DFT results

Crystal, Symmetry, System, Functional, Remark, Result
product complex that precedes separation into Hf(CH3CH2NCH3)3(OSiH3) and CH3CH2NHCH3 in the vapor-phase Hf(CH3CH2NCH3)4 + SiH3OH reaction, -, "singlet; second reactant: a molecular model of a lone silanol, in its smallest model; surface modeled: silica", PBE0-D3(BJ)//ωB97X-D3(BJ), not checked against measurements, enthalpy at 298 K with respect to the infinitely separated reactants -150.2 kJ/mol
"Pt(CO) adsorbate on PtSi(011) with Si termination, indexed with axes b < a < c", -, -, rev-vdW-DF2, -, Bader charge on the adsorbate (net) -0.57 e; work function change upon adsorption at one adsorbate per 1.58 nm² 0.12 eV; highest harmonic vibrational frequency of the adsorbate 2024 1/cm
the gas-phase reaction Ti(NEtMe)(OMe)3 → Ti(NHMe)(OMe)3 + C2H4, -, -, transition-state theory on r²SCAN-D4//PBE0-D3(BJ), not checked against measurements, base-10 logarithm of the high-pressure limiting rate constant (in s⁻¹) at 200 °C -16.1; base-10 logarithm of the high-pressure limiting rate constant (in s⁻¹) at 300 °C -10.9; base-10 logarithm of the high-pressure limiting rate constant (in s⁻¹) at 400 °C -7.3
Hf, P63/mmc, "Hf migration by the vacancy mechanism, self-diffusion", r²SCAN, -, intrinsic diffusion activation energy (equilibrium vacancies) 3.60 eV